DFT results

crystal; space group; system; method; result
MoWGeSi3; Pm, no. 6; -1% biaxial strain parallel to (001); GGA-PBEsol; "longest distance from W to its first shell of neighbours 2.734 Å; strain normal to the (001) plane 0.432 %"
TaWN2; Imm2; -; GGA-PBE; longest distance from W to its first shell of neighbours 2.229 Å
W2V; Fmmm, no. 69; +1.6% biaxial strain parallel to (001); GGA-PBEsol; "longest distance from W to its first shell of neighbours 3.155 Å; strain normal to the (001) plane -1.422 %"
HfZrW2Cr2; Imm2; +1.6% uniaxial strain along [010]; GGA-PBEsol; "longest distance from W to its first shell of neighbours 2.678 Å; mean transverse strain -0.530 %"